First-principles data

RbNbCl$_{6}$ [R$\bar{3}$m, No. 166]; DFT (PBEsol); formation energy: -1.54 eV per atom
ZrRuRhGa [F-43m], (110) surface, 11.0 Å film; DFT (PBEsol); density of states within about 0.2 eV of the Fermi level: 0.496 states/eV per atom
RuSn$_{2}$ [I4/mcm, No. 140], ruthenium-site osmium, 25% Os substitution; HSE06 hybrid DFT; density of states within about 0.4 eV of the Fermi level: 0.448 states/eV per atom
LiRuBi2O6 [R3], neutral Bi vacancy (site 1 of 2), 30-atom cell, from the pure elements; DFT-LDA (remark: not the ground state; doubtful: it includes the strain energy of another functional's geometry); formation energy: 3.89 eV